The (111) facet of vacancy-ordered double perovskite Cs₂SnI₆ (20.0 Å slab) was studied in DFT (PBEsol), where its EA equals 5.5 eV.
Within DFT-LDA, the (112̄0) facet of GaAlPSb (R3m, rhombohedral) (6.2 Å slab) is found to have an EA of 5.1 eV.
Within PW91, Ca₄SbAsSe (P3m1, trigonal) is found to have an electron effective mass m* of 0.82 m_e.
Within PET-OMat-S+D3(BJ) (machine-learned potential), CdCaAsCl (P6̄m2, hexagonal) is found to have a cell volume per atom of 28 Å³ per atom.